Computed values

DFT-r2SCAN predicts that the neutral vanadium vacancy in HfN2V (space group P-6m2) (supercell size: 32 atoms) has a spin polarization P close to the Fermi level of 27.72 %.
DFT-r2SCAN gives NiAs-type CrSb (remark: doubtful: a reported test of magnetic order or of stability may not show what is said of it) a spin polarization P close to the Fermi level of 70.87 %.
DFT-PBEsol predicts that the neutral O vacancy (6-fold site) in HfO6RuSr2 (space group I4/m) (supercell size: 30 atoms) has a spin polarization P close to the Fermi level of -67.14 %.
DFT-PBEsol gives the (11-20) CoCu surface (space group P-6m2) (film thickness 4.9 Å) (remark: doubtful) a spin polarization P close to the Fermi level of -65.28 %.
DFT-PBEsol predicts that the (110) MnZn surface (space group Pm-3m) (film thickness 6.2 Å) (remark: doubtful) has a spin polarization P close to the Fermi level of -54.42 %.
DFT-PBEsol gives a (111) slab of Rh (~11 Å thick, outermost Rh replaced by Co) a spin polarization P close to the Fermi level of -18.34 % and a highest spin moment of any atom of 2.024 μB.
DFT-PBEsol predicts that Cu substituting for Ni in MnNiP (space group P-62m) (16.7% Cu) (remark: doubtful: the average over energy may be far from the value at the Fermi level itself, and can even change the other way) has a spin polarization P close to the Fermi level of -46.51 %.
DFT-PBE predicts that the (100) surface of Fe2Co (space group Fmmm) (5.7 Å film) has a spin polarization P close to the Fermi level of -66.23 % and a highest spin moment of any atom of 2.911 μB.
DFT-r2SCAN predicts that Co2Hf (space group Fd-3m) (remark: doubtful) has a spin polarization P close to the Fermi level of -23.59 % and a highest spin moment of any atom of 1.268 μB.
DFT (LDA) gives CsFeSe2 (space group Immm) (remark: doubtful: the average over energy may be far from the value at the Fermi level itself, and can even change the other way) a spin polarization P close to the Fermi level of 26.91 %.
DFT-r2SCAN predicts that the (0001) surface of Fe2PtNi9 (space group P-3m1) (6.2 Å film) (remark: doubtful) has a spin polarization P close to the Fermi level of -71.48 %.
DFT-PBE predicts that the (11-20) Fe2SeTe surface (space group P-6m2) (film thickness 6.0 Å) has a spin polarization P close to the Fermi level of -10.87 % and a highest spin moment of any atom of 2.426 μB.